First-principles data

BN (F-43m), vacancy of B, net spin 2 μB at charge -1 and 1 μB at charge -2 by r²SCAN (remark: such values missed their lab check) => reorganization energy in charge state -1, from the optimized geometry of charge state -2 0.37 eV, dimensionless Huang–Rhys coupling constant S for the defect relaxing in charge state -1 from its charge -2 geometry 3.3, effective phonon frequency ħΩ for charge state -1 in the -1/-2 configuration coordinate diagram 90 meV, reorganization energy in charge state -2, from the optimized geometry of charge state -1 0.36 eV, dimensionless Huang–Rhys coupling constant S for the defect relaxing in charge state -2 from its charge -1 geometry 3.3, effective phonon frequency ħΩ for charge state -2 in the -1/-2 configuration coordinate diagram 88 meV
4H-SiC (P63mc), pair made of F at an interstitial site and a Si-on-C antisite, hexagonal C site, spin moment 0 μB in charge state +1 and 1 μB in charge state 0, metastable in charge state +1 by r²SCAN (remark: one charge is never the lowest (negative U); from an extrapolated curve; such values missed their lab check) => reorganization energy in charge state 0, from the optimized geometry of charge state +1 2.08 eV